DFT results

SrPtZn (P4/nmm, #129) was studied in hybrid DFT (HSE06), where its density of states within about 0.4 eV of the Fermi level equals 0.304 states/eV per atom. Within DFT (r2SCAN), a neutral missing tin atom (4-fold site) in Sr2Ir4ZnSn3 (P-4m2, #115) (supercell size: 30 atoms) is found to have a mean outward shift of the defect site's first shell of neighbours of -0.944 Å and a largest shift of a host atom of 0.946 Å. Within DFT (PBEsol), tellurium replacing vanadium in zircon-type lutetium orthovanadate (1/8 substitution) is found to have a net spin moment of the cell of 1 μB and a largest spin moment on one atom of 0.156 μB. Within r2SCAN+rVV10, VSi2 (P3212) is found to have a density of states within about 0.4 eV of the Fermi level of 0.441 states/eV per atom.